First-principles data

With DD-r²SCAN, we obtain for Zr on Hf's site next to interstitial H in monoclinic HfO2 (P21/c) (net spin 1 μB at charge 0 and 0 μB at charge -1, in a metastable form at charge -1) (remark: one charge is never the lowest (negative U)) a mass-weighted displacement ΔQ between the charge states (0/-1) of 2.28 amu^½ Å and a largest displacement of an atom between the charge states (0/-1) of 0.15 Å.